First-principles data

Crystal; Symmetry; Case; Method; OH adsorption energy (HSE06+D4) [eV]; ΔE_Cl* (HSE06+D4) [eV]; E_ads(Cl) − E_ads(OH) (HSE06+D4) [eV]
Ti3Ni5; P4/mmm; (110) surface; the study of adsorption in HSE06+D4 (starting from r2SCAN's structures); -2.19; -2.59; -0.41